Simulation summary

## rhombohedral (R3m) InGaZnO4 in which 6.25% of the Zn is replaced by Tl ([Tl] = 7.7×10²⁰ cm⁻³), crystal with Ga and Zn in separate layers, periodic array of neutral dopants, at the undoped r2SCAN lattice, no spin-orbit coupling
r2SCAN results
remark: the same calculation in HSE06 missed its lab check; the mass is rough, as the band is strongly mixed
optical effective mass of the electrons: 0.436 m_e
unscreened plasma energy: 1.56 eV